Computed values

We ran r²SCAN on RbTlBi2S4 (R-3m) and found that its formation energy per atom is -0.70 eV per atom.

We ran r2SCAN+rVV10 on ordered CsBr0.5Cl2.5 (R-3m, rhombohedral) and found that its volume per atom is 31.3 Å³ per atom.